Formula & Space group & Theory & Result \\
\hline
monoclinic barium metasilicate & C2/c & r²SCAN & rms displacement along one axis at 298 K (Ba) 0.087 Å; rms displacement along one axis at 298 K (Si) 0.078 Å; rms displacement along one axis at 298 K (O) 0.100 Å \\
orthorhombic ScGaS₃ & Pnma & r²SCAN & rms displacement along one axis at 298 K (Sc) 0.104 Å; rms displacement along one axis at 298 K (Ga) 0.108 Å; rms displacement along one axis at 298 K (S) 0.104 Å \\
orthorhombic Ba₂CrS₃ & Pnma & r2SCAN+rVV10 & rms displacement along one axis at 298 K (Ba) 0.103 Å; rms displacement along one axis at 298 K (Cr) 0.100 Å; rms displacement along one axis at 298 K (S) 0.108 Å \\
tetragonal CuScOSe & P4/nmm & r²SCAN & rms displacement along one axis at 298 K (Cu) 0.131 Å; rms displacement along one axis at 298 K (Sc) 0.083 Å; rms displacement along one axis at 298 K (O) 0.081 Å; rms displacement along one axis at 298 K (Se) 0.099 Å \\
monoclinic Ba₃Se₂S & C2/c & r2SCAN+rVV10 & rms displacement along one axis at 298 K (Ba) 0.104 Å; rms displacement along one axis at 298 K (Se) 0.107 Å; rms displacement along one axis at 298 K (S) 0.110 Å \\
orthorhombic Ca₂PdF₆ & Cmce & r²SCAN & rms displacement along one axis at 298 K (Ca) 0.083 Å; rms displacement along one axis at 298 K (Pd) 0.078 Å; rms displacement along one axis at 298 K (F) 0.103 Å \\
CaY2ZrO6 & R3 & r²SCAN & rms displacement along one axis at 298 K (Ca) 0.076 Å; rms displacement along one axis at 298 K (Y) 0.068 Å; rms displacement along one axis at 298 K (Zr) 0.063 Å; rms displacement along one axis at 298 K (O) 0.080 Å \\
tetragonal BaSe₂S & P-42₁m & r2SCAN+rVV10 & rms displacement along one axis at 298 K (Ba) 0.121 Å; rms displacement along one axis at 298 K (Se) 0.117 Å; rms displacement along one axis at 298 K (S) 0.122 Å \\
monoclinic manganese phosphorus triselenide & C2/m & r2SCAN+rVV10 & rms displacement along one axis at 298 K (Mn) 0.133 Å; rms displacement along one axis at 298 K (P) 0.102 Å; rms displacement along one axis at 298 K (Se) 0.115 Å \\
Sr4FePtO8 & Cmmm & r2SCAN+U & rms displacement along one axis at 298 K (Sr) 0.082 Å; rms displacement along one axis at 298 K (Fe) 0.062 Å; rms displacement along one axis at 298 K (Pt) 0.052 Å; rms displacement along one axis at 298 K (O) 0.099 Å \\
monoclinic NiAu₂GaO₆ & C2/c & r2SCAN+U & rms displacement along one axis at 298 K (Ni) 0.062 Å; rms displacement along one axis at 298 K (Au) 0.058 Å; rms displacement along one axis at 298 K (Ga) 0.070 Å; rms displacement along one axis at 298 K (O) 0.078 Å \\
Ga4Sb3As & P-43m & r2SCAN+rVV10 & rms displacement along one axis at 298 K (Ga) 0.103 Å; rms displacement along one axis at 298 K (Sb) 0.095 Å; rms displacement along one axis at 298 K (As) 0.093 Å \\
tetragonal ScSn₂ & I4₁/amd & r²SCAN & rms displacement along one axis at 298 K (Sc) 0.092 Å; rms displacement along one axis at 298 K (Sn) 0.095 Å \\
triclinic AuSb₂Xe₂F₁₂ & P-1 & r2SCAN+rVV10 & rms displacement along one axis at 298 K (Au) 0.149 Å; rms displacement along one axis at 298 K (Sb) 0.148 Å; rms displacement along one axis at 298 K (Xe) 0.170 Å; rms displacement along one axis at 298 K (F) 0.191 Å \\
cubic Li₂CuSb & F-43m & r²SCAN & rms displacement along one axis at 298 K (Li) 0.144 Å; rms displacement along one axis at 298 K (Cu) 0.121 Å; rms displacement along one axis at 298 K (Sb) 0.091 Å \\
monoclinic Ba₂SrIn₂As₄ & C2/m & r2SCAN+rVV10 & rms displacement along one axis at 298 K (Ba) 0.115 Å; rms displacement along one axis at 298 K (Sr) 0.105 Å; rms displacement along one axis at 298 K (In) 0.105 Å; rms displacement along one axis at 298 K (As) 0.104 Å \\
monoclinic Zn₂HfO₄ & C2/m & r²SCAN & rms displacement along one axis at 298 K (Zn) 0.088 Å; rms displacement along one axis at 298 K (Hf) 0.068 Å; rms displacement along one axis at 298 K (O) 0.083 Å \\
MgPd2PtO6 & Cmmm & r²SCAN & rms displacement along one axis at 298 K (Mg) 0.094 Å; rms displacement along one axis at 298 K (Pd) 0.053 Å; rms displacement along one axis at 298 K (Pt) 0.054 Å; rms displacement along one axis at 298 K (O) 0.069 Å \\
marcasite-type ruthenium diarsenide & - & r²SCAN & rms displacement along one axis at 298 K (Ru) 0.051 Å; rms displacement along one axis at 298 K (As) 0.059 Å \\
monoclinic IrSiSe & P2₁/c & r²SCAN & rms displacement along one axis at 298 K (Ir) 0.052 Å; rms displacement along one axis at 298 K (Si) 0.063 Å; rms displacement along one axis at 298 K (Se) 0.060 Å \\
rhombohedral ScInF₆ & R-3 & r²SCAN & rms displacement along one axis at 298 K (Sc) 0.088 Å; rms displacement along one axis at 298 K (In) 0.087 Å; rms displacement along one axis at 298 K (F) 0.132 Å \\
Fe₂AlB₂ MAB phase & - & r²SCAN & rms displacement along one axis at 298 K (Fe) 0.053 Å; rms displacement along one axis at 298 K (Al) 0.064 Å; rms displacement along one axis at 298 K (B) 0.062 Å \\
rock-salt calcium selenide & Fm-3m & r2SCAN+rVV10 & rms displacement along one axis at 298 K (Ca) 0.095 Å; rms displacement along one axis at 298 K (Se) 0.089 Å \\
orthorhombic LaNiSn & Pnma & r²SCAN & rms displacement along one axis at 298 K (La) 0.093 Å; rms displacement along one axis at 298 K (Ni) 0.112 Å; rms displacement along one axis at 298 K (Sn) 0.089 Å \\